Task: estimate the r2SCAN + spin-orbit coupling + Boltzmann transport with a constant mean free path result for SrMg2Pd (space group Cmcm) (DFT-r2SCAN optimised structure, a0 < c0 < b0) (remark: the same calculation in r2SCAN missed its lab check; a component's sign depends on the scattering that is assumed; so anisotropic that a polycrystal's value can lie far from the mean).
Answer: ordinary Hall coefficient for B ∥ a and ωcτ ≪ 1 at 295 K (RH < 0 for electrons) -1.02 ×10⁻¹⁰ m³/C, low-field Hall coefficient R0 for H ∥ b at T = 295 K -2.99 ×10⁻¹⁰ m³/C, RH (ordinary, B → 0, B ∥ c, T = 295 K, negative if electron-like) 0.170 ×10⁻¹⁰ m³/C and orientation-averaged normal Hall coefficient at 295 K (low field, negative for n-type conduction) -1.28 ×10⁻¹⁰ m³/C

Q: What does optB88-vdW//r2SCAN+rVV10 give for the reaction [C4H7O]* + Ru(EtCp)2 → EtCp* + [C4H7O]Ru(EtCp)* (Ru(EtCp)2 = bis(ethylcyclopentadienyl)ruthenium) at a full inhibitor layer of butanal (bound by butanal → C4H7O* + ½ H2; 6.1 per nm²) on clean cobalt (0001) surface (supercell area of 1.47 nm²) (remark: not checked against measurements; a structure isn't fully relaxed; a surface atom is drawn up, over an unknown barrier; from a constrained structure, not a true saddle)?
A: The transition-state level, with the zero of energy at the separated reactants is 7.91 eV and the surface reaction barrier starting from the adsorbed state is 8.58 eV.

Task: estimate the optB88-vdW//r2SCAN+rVV10 result for the reaction O-H* + SiH3Me → O-SiH2Me* + H2 (SiH3Me = methylsilane) on amorphous Al2O3 with 7.2 OH/nm² (supercell area of 1.11 nm²) (remark: not checked against measurements; one patch of a glass that a learned potential made; other bonds change too; the slab has a lower form).
Answer: E(adsorbed products) − E(separated reactants) -0.86 eV, E(separated products) − E(separated reactants) -0.72 eV and product desorption energy 0.14 eV

Q: What does PBEsol ΔSCF on r2SCAN+rVV10 geometries give for a surface Al atom (bonded to 7 Al, and to Cl and Hf of the adsorbate; 0.3 Å above the adsorbate-free surface's top heavy atom) beside intact adsorbed HfCl4 on adsorbate-free Al(111) (areal coverage of 0.91 per square nanometer) (remark: its lab check passed, but had no case like this)?
A: The binding energy Eb of the aluminum 2p3/2 level with respect to the Fermi energy after calibration to one experimental line is 73.12 eV and the Al 2p3/2 binding energy shift relative to the substrate peak is 0.48 eV.

Q: What does PBEsol ΔSCF on r2SCAN geometries give for the (C_Si–Hf_Si) defect complex in α-quartz silica (charge 0, atom: C with 4 O at 1.36 to 1.41 Å, part of the defect) (remark: such values missed their lab check)?
A: The C 1s XPS chemical shift vs. C on the Si site (q = 0) is -0.53 eV.

Task: estimate the r2SCAN+rVV10 result for In/Ta co-doped tetragonal ZrO2 (P42/nmc) with 12.5% In and 12.5% Ta on the cation sites (0 GPa, Zr24In4Ta4O64 quasirandom supercell, single configuration) (remark: this method missed its lab check).
Answer: one third of the trace of the static dielectric tensor at fixed strain 55.8, ε_min^S (static, smallest principal value) 18.9, intermediate principal static κ at fixed strain 63.5 and largest principal static relative permittivity ε^S 84.9

Q: What does scalar-relativistic r2SCAN give for a two-atom system of uncharged F and Ir in free space (lowest electronic state found, unrestricted calculation)?
A: The Nα − Nβ at R = 0.2 Å is 0.00, the Nα − Nβ at R = 0.25 Å is 0.00, the Nα − Nβ at R = 0.3 Å is 2, the Nα − Nβ at R = 0.35 Å is 2, the Nα − Nβ at R = 0.4 Å is 2 and the Nα − Nβ at R = 0.45 Å is 2.

Task: estimate the B3LYP-D4/C-PCM result for the second transition state in the aqueous cleavage of the Si-N bond of Si(OH)2F-NHSiH3 (a cluster model of silicon nitride) by F⁻ (3 further explicit waters, etchant at 1 mol/L, associative path; at this point: H transfer).
Answer: r(Si–N_leaving) 1.905 Å and magnitude of the unstable-mode frequency 977 cm^-1